Computed values

| compound | symmetry | system | method | lattice parameter a [Å] | lattice parameter c [Å] | average distance from the impurity site to the 12 nearest atoms [Å] | per-atom volume change ΔV/V_0 [%] |
|---|---|---|---|---|---|---|---|
| AuSrP | P6̄m2 | Ba atom occupying a Sr lattice site (site 1 of 2), 1 in 12 | r2SCAN | 4.343 | 12.88 | 3.350 | 1.027 |